First-principles data

With r2SCAN+rVV10, we obtain for a surface Ni atom (bonded to 6 Al and 4 Ni, and to Si of the adsorbate; 0.1 Å below the adsorbate-free surface's top heavy atom) beside reacted SiBr4 (split into Br3Si (on Al and Ni) and Br (on Al and Ni)) on bare NiAl (110) substrate (coverage 1.08 per nm²) (remark: other products may be lower) a shortest Ni–Al bond of 2.44 Å, a max. Ni-Al bond distance of 2.52 Å, a shortest Ni–Ni bond of 2.80 Å, a longest Ni–Ni bond length of 2.94 Å and a nickel–silicon bond distance to the adsorbate of 2.17 Å.